When Y3Mg3PdCuZn in P-6 is calculated with DFT (r2SCAN), the Drude plasma energy ħΩ_p is 3.69 eV, the root-mean-square Fermi velocity is 3.88 ×10⁵ m/s, the product of resistivity and mean free path is 15.6 ×10⁻¹⁶ Ω m², the ħω_p,min is 3.13 eV, the max. plasma freq. is 4.62 eV and the ρλ product along the best axis is 9.43 ×10⁻¹⁶ Ω m².

When Sr3CaAg in Cm is calculated with DFT (r2SCAN), the silver 4d occupation number per atom is 9.9 and the barycentre of the filled part of the Ag 4d band referenced to the Fermi energy is -4.99 eV.

When Zr2Pd9Au in P4/mmm is calculated with DFT (r2SCAN), the formation energy per atom is -0.63 eV per atom.

When Y2Cu3Sn6 in I4mm is calculated with DFT (r2SCAN), the 450 nm reflectance is 59 %, the 550 nm reflectance is 56 %, the 633 nm reflectance is 62 % and the 650 nm reflectance is 63 %.

We ran DFT (r2SCAN) on YCoAl2 in Cmmm (remark: With all its spins parallel, the crystal lies 66 meV per spin above this order in r2SCAN, which is far less than in the model. So its spins don't follow the model, and none of these values can be relied on) and found that its avg. spin mag. moment per Co (own + induced) is 0.90 μB.

When SrLa3O4Se3 in Amm2 is calculated with DFT (r2SCAN), the minimum La–O interatomic distance is 2.27 angstrom, the minimum Sr–O interatomic distance is 2.45 angstrom and the first-neighbor distance r(Se–Se) is 2.69 angstrom.

When Na2CuMgF6 in P21/c is calculated with r²SCAN+U, the magnitude of CQ(Cu) is 161 MHz, the highest ν_NQR(Cu) is 80.5 MHz, the electric field gradient Vzz at Mg is 0.88 ×10²¹ V/m², the magnesium electric field gradient (EFG) asymmetry parameter is 0.15, the magnitude of CQ(Mg) is 4.25 MHz and the highest ν_NQR(Mg) is 1.27 MHz.

When C20H18Br4Cl2I2N2O2 in P-1 is calculated with r²SCAN+rVV10, the average QTAIM atomic volume of C is 9.7 Å3, the average QTAIM atomic volume of H is 6.1 Å3, the average QTAIM atomic volume of O is 15.7 Å3, the average QTAIM atomic volume of N is 11.1 Å3, the average QTAIM atomic volume of I is 50.9 Å3 and the average QTAIM atomic volume of Br is 32.9 Å3.

When BaSr2GaO4F in I4/mcm is calculated with GW (G0W0 from r²SCAN), the theoretical min. direct gap is 6.72 eV, the quasiparticle renormalization factor Z at the VBM is 0.77, the CBM quasiparticle weight Z is 0.84, the theoretical fundamental gap including spin–orbit effects is 6.57 eV and the theoretical smallest same-k valence-to-conduction gap with SOC is 6.70 eV.

When La2FePtN in P4/mmm is calculated with DFT (r2SCAN), the electronic DOS at the Fermi energy is 0.54 per eV per atom.

When C22H38O6 in P1 is calculated with r²SCAN+rVV10 shifted to the HSE06 gap, the static refractive index n(0) is 1.60, the electronic contribution to the dielectric constant is 2.57, the refractive index at 589 nm is 1.62, the optical birefringence (λ → ∞) is 0.084, the Δn at 589 nm is 0.092 and the Abbe coefficient is 60.

We ran DFT (r2SCAN) on Fe3Co4Pt in P4/mmm and found that its average Fe Bader charge is 0.36 e, its average Co Bader charge is -0.02 e and its average Pt Bader charge is -1.03 e.

When Pd13Ag3 in Amm2 is calculated with DFT (r2SCAN), the average Pd Bader charge is -0.03 e and the average Ag Bader charge is 0.15 e.

We ran DFT (r2SCAN) on Ti3Rh2IrGa3 in P-62m and found that its average Ti Bader charge is 1.44 e, its average Rh Bader charge is -1.50 e, its average Ir Bader charge is -1.49 e and its average Ga Bader charge is 0.05 e.

We ran r²SCAN+U on AgCr(PO4)2 in P-1 and found that its elastic constant C11 is 105 GPa, its elastic constant C12 is 45.2 GPa, its elastic constant C13 is 31.5 GPa, its elastic constant C22 is 183 GPa, its elastic constant C23 is 45.3 GPa and its elastic constant C33 is 119 GPa.

When NaBaNpBr6 in P-31c is calculated with r²SCAN+rVV10, the Np local moment is 3.76 μB.